Within PBEsol ΔSCF on r²SCAN+rVV10 geometries, a surface Zn atom (bonded to 3 O, and to O of the adsorbate; 1.4 Å below the adsorbate-free surface's top heavy atom) beside intact adsorbed acetylacetone (enol) on hydroxylated (0001) surface of wurtzite ZnO with 5.6 bridging OH groups per nm² (adsorbate coverage of 0.92 per nm²) (remark: the slab has an unscreened polarization field; the slab's own field lowers the top's lines by roughly 0.2 eV against the substrate's; at best metastable, as a reacted form is lower; a bond of the surface opens) is found to have a Zn 2p3/2 chemical shift referenced to the substrate's own Zn 2p3/2 line of 0.35 eV.